First-principles data

compound; space group; system; method; ⁶⁹Ga quadrupolar coupling constant CQ [MHz]; spin density integrated over the atom's Voronoi cell [electrons]
wurtzite GaN; P63mc; interstitial N, charge +1, spin 1, about Cs symmetry, nucleus: Ga with 4 N at 1.92 to 1.95 Å, 4.56 Å from the atom with the most spin, mean of 2 alike; r²SCAN on HSE06 geometries; -7.02; 0.004